Computed values

Ir (#225), (111) cleavage through a layer of substitutional Mg on Ir sites, 1 Mg per 4 primitive in-plane unit cells (planar density 3.91 × 10¹⁴ cm⁻²), electrically neutral cell, fracture plane between layers initially 2.22 Å apart by r²SCAN (remark: this method missed its lab check) -> change in relaxed work of separation per Mg atom (bulk-to-surface segregation energy, negative if embrittling) -0.27 eV, relative change in relaxed cleavage energy compared with the pristine crystal -3.4 %